First-principles data

LiInO2 [R-3m] / r2SCAN / mean electron mass 0.36 m_e
CaC2 [P4_2/mnm] / LDA / computed smallest direct gap 2.217 eV
TiRh5 [Cmmm], -1% uniaxial strain along [001] / PET-MAD-S 1.6 (machine-learned potential) / volume 14 Å³/atom
Sr2Y2AgAuSe6 [Amm2] / r2SCAN / hole mass (harmonic mean over directions) 0.457 m_e / highest zone-centre vibration of the computed cell 191.0 cm⁻¹ / energy of mixing from SrYAgSe3 and SrYAuSe3 in the Cmcm structure -0.552 meV/atom
InGaPSb [Pmm2] / LDA / volume 26 Å³/atom
rock-salt ZrC / r2SCAN / electron-phonon coupling constant λ 0.197 / electrons' mean free path at 300 K 20.27 nm
wurtzite AlN [P63mc] / HSE06 / computed smallest direct gap 5.633 eV; vs measured: band gap 6.2 eV (adamantine, 300 K)
Ta3Mn [P4/mmm] / LDA / volume 15 Å³/atom
ZrPtSe2Te2 [P3m1] / rVV10 / elastic constant C33 40.06 GPa / elastic constant C44 17.10 GPa / Poisson's ratio (Hill average) 0.249
Hg5SSeTe3 [R3m], +1% uniaxial strain along [0001] / r2SCAN / lattice constant a 4.493 Å / lattice constant c 55.74 Å / density 7.651 g/cm³ / mean distance to the nearest neighbour 2.714 Å / shortest distance from S to its first shell of neighbours 2.558 Å / longest distance from S to its first shell of neighbours 2.688 Å
Ti3W5 [I-4m2] / PET-OMAD-S (machine-learned potential) / energy of formation -0.1 eV/atom
Li2MgCdSb2 [P-4m2] / BLYP (remark: doubtful: it includes the strain energy of another functional's geometry) / energy of formation -0.5 eV/atom
hexagonal close-packed Sr / r2SCAN / elastic Debye temperature 140.1 K; vs measured: Sr (phase not stated): Debye temperature 147 K (limit as T approaches 0 K)
Sr6AlFeO2 [Fm-3m], -1.5% uniaxial strain along [111] / PBEsol / volume 26 Å³/atom
MgZn4Se5 [I-4m2], -3% biaxial strain in the (001) plane / PET-MAD-S 1.6 (machine-learned potential) / volume 23 Å³/atom
PbCdSn2Se4 [P2/m], +1.6% biaxial strain in the (001) plane / r2SCAN / longest distance from Cd to its first shell of neighbours 2.945 Å / strain normal to the (001) plane -1.720 %
Al4BAs3Sb2 [R3m] / N12 (remark: doubtful: it includes the strain energy of another functional's geometry) / energy of formation 0.1 eV/atom
InSbGeTe4 [R3m], -1% biaxial strain in the (0001) plane / r2SCAN+rVV10 (remark: without LO-TO splitting) / top optical phonon 177 cm-1
In6N2P2SbAs [P1] / PBEsol / volume 23 Å³/atom
ScAgGa [Imm2] / WC / density of states within about 0.4 eV of the Fermi level 0.590 states/eV per atom
Cs2Rb2Li2BiSb [Pm] / r2SCAN (remark: doubtful) / hole mass (harmonic mean over directions) 1.929 m_e
Ge3C [P63mc] / HSE06 / computed band gap 0.0 eV
RuCu4 [R-3m] / MACE-MPA-0 (machine-learned potential) / bulk modulus 154 GPa
KRb3I4Br2Cl2 [P1] / r2SCAN / shear modulus (Hill average) 3.88 GPa / Young's modulus (Hill average) 10.35 GPa / highest zone-centre vibration of the computed cell 184.2 cm⁻¹ / energy of mixing from Rb2I2BrCl and K2I2BrCl in the Cm structure 5.097 meV/atom / Poisson's ratio (Hill average) 0.332 / longitudinal speed of sound in a polycrystal 2.153 km/s